Formula; Symmetry; System; Theory; Remark; Result
baddeleyite (ZrO2); -; Si substituting for Zr complexed with Hf substituting for Zr; hybrid DFT (HSE06); some electrons of Hf_Zr–Si_Zr(-2) may be the host's own; "(-/2-) charge transition level above the VBM 4.83 eV; (-/2-) charge transition level below the CBM 0.38 eV"
NiCoCr4S8(310) slab; F-43m; terminated by a half-occupied layer of Cr2S4 over 2 S; DFT (r2SCAN); -; electron work function 5.5 eV
double perovskite NaCa2IO6; -; H interstitial, reservoirs: phases into which the host would decompose; r²SCAN with HSE06 band edges; further charges may be stable; "charge-state +1 formation energy (EF at the VB maximum) -1.20 eV; charge-state 0 formation energy (EF at the VB maximum) 2.29 eV; charge-state -1 formation energy (EF at the VB maximum) 5.63 eV"
SrPdSnGe2(101) slab; I4mm; terminated by Sr over Ge; DFT (r2SCAN); -; electron work function 2.1 eV
AgCuCdSiTe4; I-4; P substituting for Si, at the chemical potential limit most favorable to the defect; r²SCAN+rVV10 with HSE06 band edges; -; defect formation enthalpy with the Fermi energy at midgap 1.49 eV
ordered Hf0.5Zr0.5O2; Pc; native O interstitial, alloy in an ordered configuration; hybrid DFT (HSE06); -; "metastable (+/0) charge transition level above the VBM 0.80 eV; metastable (+/0) charge transition level below the CBM 4.78 eV; metastable (0/-) charge transition level above the VBM 2.89 eV; metastable (0/-) charge transition level below the CBM 2.69 eV; metastable (-/2-) charge transition level above the VBM 1.74 eV; metastable (-/2-) charge transition level below the CBM 3.85 eV"
Y3CuGeSe7; P63; Sb substituting for Ge; r²SCAN with HSE06 band edges; -; "zero-phonon transition energy for hole capture by the q = 0 defect 1.16 eV; structural relaxation energy after a defect of charge 0 captures a hole 0.30 eV; mean phonon energy of the q → q + 1 hole-capture transition with q = 0 19 meV; HR factor S, lower limit (h⁺ capture, charge state 0) 15.9; classical barrier ΔEb for non-radiative hole capture in the 0 charge state 0.62 eV; free-to-bound emission peak (radiative hole capture, initial q = 0) 0.86 eV"
rhombohedral β-CuSCN; -; vacancy on the Cu sublattice, reservoirs: phases into which the host would decompose; r²SCAN with HSE06 band edges; further charges may be stable; defect formation enthalpy with the Fermi energy at midgap -0.93 eV
Ba7Fe(BO3)6(100) slab; P-1; terminated by Ba over 2 O, from the bulk band edges; DFT (r2SCAN); -; ionization potential (IP) 3.9 eV
Al2O3; Pbcn; native Al interstitial; r²SCAN with HSE06 band edges; further charges may be stable; "unpaired-spin count for q = +3 0.00; unpaired-spin count for q = +2 1; unpaired-spin count for q = +1 0.00"
LaNi2P2; I4/mmm; (001) surface, ending in P over 2 Ni; DFT (r2SCAN); -; electron work function 5.0 eV
low quartz (SiO2); -; Zr substituting for Si complexed with B substituting for Si; hybrid DFT (HSE06); -; "magnetic moment (q = 0) 1 Bohr magnetons; magnetic moment (q = -1) 0 Bohr magnetons"